DFT results

DFT (PBEsol) gives the (11-20) surface of Pt2PdTe6 [P-31m] (10.5 Å film) (remark: doubtful: the cell, or its vacuum, may be too small for this result) a workfunction of 4.87 eV.
vdW-DF3-opt2 gives the (010) surface of CsBiN [C2/m] (8.1 Å film) a workfunction of 2.65 eV.
hybrid DFT (HSE06) predicts that a (10-10)-cut slab of Co4 Fe1 Pt1 (thickness of about 10 Å, with substitution of the outermost Co by Pd) has a workfunction of 4.36 eV.
DFT (r2SCAN) gives the rhombohedral Au1 In1 Sn2(11-20) surface [R3m] (6.5 Å slab) a workfunction of 4.19 eV.